Task: estimate the vdW-DF-C09 result for Sr2Ag (space group Pnnm, No. 58).
Answer: ΔE_f -0.1 eV per atom

Q: What does DFT (PBEsol) give for Li2YBiTe4 (space group P2/m, No. 10) (remark: without LO-TO splitting)?
A: The maximum zone-center phonon frequency (no LO-TO splitting) is 218 cm-1.

Task: estimate the PET-OMat-S+D3(BJ) (machine-learned potential) result for Ca4AsSbO (space group I4mm).
Answer: lowest optical-branch frequency at the BZ center (negative for an imaginary mode) 89.65 cm-1, mean phonon thermal conductivity κ_ph at a temperature of 300 K 3.401 W/m-K, κ_L (⊥ c, 300 K) 3.936 W/m-K, lattice thermal conductivity in the c direction at 300 K 2.331 W/m-K and mean phonon thermal conductivity κ_ph at 300 K, excluding phonon-isotope scattering 3.431 W/m-K

Q: What does hybrid DFT (HSE06) give for Ta3NbW2Mo2 (space group Pmm2, No. 25) (remark: doubtful: it includes the strain energy of another functional's geometry)?
A: The ΔE_f is -0.1 eV per atom.

Q: What does PET-OMat-S (machine-learned potential) give for NaInTe2 (space group I-42d) (remark: without LO-TO splitting)?
A: The maximum zone-center phonon frequency (no LO-TO splitting) is 159 cm-1.

Task: estimate the DFT (PBEsol) result for LiAgTe (space group Cmme).
Answer: calculated bandgap energy 1.5 eV

Q: What does rVV10 give for ZrTaSn2S4Se4 (space group C2/m, No. 12)?
A: The cell volume per atom is 24 Å^3/atom.

Task: estimate the DFT (r2SCAN) result for CoPt8 (space group I4/mmm, No. 139) ((001)-plane biaxial strain: +1.5%).
Answer: lowest optical-branch frequency at the BZ center (negative for an imaginary mode) 78.21 cm-1